Cl20H20KN5Ta6 [Cm] | r²SCAN | volumetric mass density: 3.39 g/cm3 | decomposition energy (negative if stable): 13 meV per atom | cohesive energy of the solid: 3.84 eV/atom
CoGeRh [Pnma], spin polarisation off | r²SCAN | volumetric mass density: 10.31 g/cm3 | cohesive energy of the solid: 4.83 eV/atom | electronic density of states at the Fermi level N(EF): 1.012 per eV per atom
YMgVO4F2 [P-1], no spin | r²SCAN | volumetric mass density: 3.68 g/cm3 | cohesive energy of the solid: 5.99 eV/atom
wurtzite indium(III) nitride | r²SCAN | volumetric mass density: 6.86 g/cm3 | cohesive energy of the solid: 3.69 eV/atom [measured: density 6810 kg/m³ (wurtzite, 300 K), cohesive energy 3.99 eV per atom (wurtzite)]
copper aluminate [I4_1/amd] | r2SCAN+U | volumetric mass density: 4.61 g/cm3 [measured: CuAl2O4 (spinel, Fd-3m): density 4.625 g/cm³ (X-ray density)]
SiY4Zr [C2/m] | r²SCAN | volumetric mass density: 4.63 g/cm3 | decomposition energy (negative if stable): 70 meV per atom | cohesive energy of the solid: 4.78 eV/atom | electronic density of states at the Fermi level N(EF): 0.82 per eV per atom
SnNb2O7 [Pnma] | r2SCAN+rVV10 | volumetric mass density: 5.73 g/cm3 | decomposition energy (negative if stable): 13 meV per atom | cohesive energy of the solid: 6.32 eV/atom
MoNbO2 [P2_1/c] | r²SCAN | volumetric mass density: 7.24 g/cm3 | decomposition energy (negative if stable): 149 meV per atom | cohesive energy of the solid: 6.38 eV/atom | electronic density of states at the Fermi level N(EF): 0.24 per eV per atom